Computed values

[the RPA on a reaction (on r2SCAN's orbitals)] LaRuSi₃ in I4mm, no. 107: ΔE_RPA for loss of La as the elemental solid = 1.71 eV per La atom